{"formula": "MnP-type FeP", "xc": "AM05", "calculated band gap [eV]": 0.00}
{"formula": "BaSrHfZrO6", "sg": "F-43m", "xc": "PBE", "calculated band gap [eV]": 3.45}
{"formula": "LiHTa2O6", "sg": "R3", "xc": "r2SCAN", "calculated band gap [eV]": 3.89}
{"formula": "NbNi3", "sg": "I4/mmm", "case": "on the lattice of VNi3", "xc": "WC", "calculated band gap [eV]": 0.00}
{"formula": "hexagonal MnB2", "sg": "P6/mmm", "case": "(0001)-plane biaxial strain: +0.75%", "xc": "PBEsol", "calculated band gap [eV]": 0.00, "measured": "unstrained MnB2 (P6/mmm): band gap 0 eV (a metal, no gap)"}
{"formula": "cubic Cs2GeI6", "sg": "Fm-3m", "case": "-3.6% uniaxial deformation along [110]", "xc": "PBE", "calculated band gap [eV]": 0.00}
{"formula": "monoclinic SnSiO4", "sg": "P2", "case": "external pressure of 4.5 GPa", "xc": "HSE06@PBE", "calculated band gap [eV]": 3.99}
{"formula": "Sr2HfSnO6", "sg": "P4/mmm", "xc": "HSE06@PBE", "calculated band gap [eV]": 4.09}